{"formula": "ScNi2B2C (scandium nickel borocarbide)", "sg": "P4/mmm, #123", "xc": "DFT (r2SCAN)", "net magnetic moment [μB/atom]": 0.0}
{"formula": "Pt8Te", "sg": "I4/mmm", "xc": "r²SCAN+rVV10", "net magnetic moment [μB/atom]": 0.0}
{"formula": "Ti3InO", "sg": "Pm-3m, #221", "xc": "DFT (r2SCAN)", "remark": "the magnetic order is undecided", "net magnetic moment [μB/atom]": 0.6}
{"formula": "HfZrCu2", "sg": "Cm", "xc": "DFT (r2SCAN)", "net magnetic moment [μB/atom]": 0.0}
{"formula": "BeAlON", "sg": "R3m, #160", "xc": "hybrid DFT (HSE06)", "net magnetic moment [μB/atom]": 0.0}
{"formula": "MgZn2In9As3Se12", "sg": "P1", "xc": "r²SCAN+rVV10", "net magnetic moment [μB/atom]": 0.0}
{"formula": "ZrCdTl6", "sg": "P4/mmm, #123", "xc": "DFT (r2SCAN)", "net magnetic moment [μB/atom]": 0.0}
{"formula": "Ca2AuBi", "sg": "Fm-3m, #225", "xc": "r²SCAN+rVV10", "net magnetic moment [μB/atom]": 0.0}
{"formula": "Sr2BiSnO6", "sg": "P21/c, #14", "xc": "DFT (r2SCAN)", "net magnetic moment [μB/atom]": 0.0}
{"formula": "M′-type neodymium tantalate", "xc": "r²SCAN+rVV10", "remark": "4f moments left out", "net magnetic moment [μB/atom]": 0.0}
{"formula": "KInBr2", "sg": "P21/m, #11", "xc": "r²SCAN+rVV10", "net magnetic moment [μB/atom]": 0.0}
{"formula": "Cd2Ni3O8", "sg": "C2/m, #12", "xc": "r²SCAN+rVV10", "net magnetic moment [μB/atom]": 0.0}
{"formula": "Y2Zr3Ru2", "sg": "C2/c", "xc": "DFT (r2SCAN)", "net magnetic moment [μB/atom]": 0.0}
{"formula": "Sc7Zn3B12", "sg": "Pmmm, #47", "xc": "DFT (r2SCAN)", "net magnetic moment [μB/atom]": 0.0}
{"formula": "Pd2Cu5Be5", "sg": "P4/nmm, #129", "xc": "DFT-PBEsol", "net magnetic moment [μB/atom]": 0.0}
{"formula": "ReMnB2", "sg": "Amm2", "xc": "DFT (r2SCAN)", "net magnetic moment [μB/atom]": 0.0}
{"formula": "Fe2Co3NiGaSi", "sg": "R3m, #160", "xc": "DFT (r2SCAN)", "net magnetic moment [μB/atom]": 1.4}
{"formula": "Ti2Ta2O9", "sg": "Cmmm", "xc": "DFT (r2SCAN)", "net magnetic moment [μB/atom]": 0.0}
{"formula": "AlHfBO5", "sg": "C2/c", "xc": "DFT (r2SCAN)", "net magnetic moment [μB/atom]": 0.0}
{"formula": "Bi4Ti3O12 (bismuth titanate)", "sg": "R-3, #148", "xc": "DFT (r2SCAN)", "net magnetic moment [μB/atom]": 0.0}
{"formula": "Mg2InSbSe2", "sg": "Imm2, #44", "xc": "DFT (r2SCAN)", "net magnetic moment [μB/atom]": 0.0}
{"formula": "Fe4GaAl3", "sg": "Pmmm, #47", "xc": "DFT (r2SCAN)", "net magnetic moment [μB/atom]": 0.0}
{"formula": "ZnGeAs2 (zinc germanium arsenide)", "sg": "P-42c, #112", "xc": "hybrid DFT (HSE06)", "net magnetic moment [μB/atom]": 0.0}
{"formula": "CuPS", "sg": "P31", "xc": "r²SCAN+rVV10", "net magnetic moment [μB/atom]": 0.0}